monoclinic hafnium(IV) oxide, H-Ti pair (H$_\text{i}$–Ti$_\text{Hf}$), in its lowest form at each charge
functional: hybrid DFT (HSE06)
remark: the supercell may bias an open shell's anisotropy; not checked against measurements
lowest principal value of the elastic dipole (positive if it expands the crystal) (charge 0): -4.9 eV
middle principal value of the elastic dipole (positive if it expands the crystal) (charge 0): -4.1 eV
highest principal value of the elastic dipole (positive if it expands the crystal) (charge 0): 0.6 eV

beta-Si3N4 in P63/m, interstitial Ag, in its lowest form at each charge
functional: DFT (r2SCAN)
remark: not checked against measurements
lowest principal value of the elastic dipole (positive if it expands the crystal) (charge +1, Fermi level at the valence band top): 1.7 eV
middle principal value of the elastic dipole (positive if it expands the crystal) (charge +1, Fermi level at the valence band top): 8.8 eV
highest principal value of the elastic dipole (positive if it expands the crystal) (charge +1, Fermi level at the valence band top): 8.8 eV